Calculations on the reaction RuCp2 → C10H9Ru* + H* (by C-H scission; RuCp2 = bis(cyclopentadienyl)ruthenium) at a full inhibitor layer of pyridine (bound by pyridine → pyridine*; 2.5 per nm²), less one molecule per cell, on clean (0001) facet of Ru (1.57 nm² of surface per supercell) with rev-vdW-DF2//r²SCAN+rVV10 (remark: not checked against measurements) yield an energy of the adsorbed products relative to the separated reactants of -0.98 eV.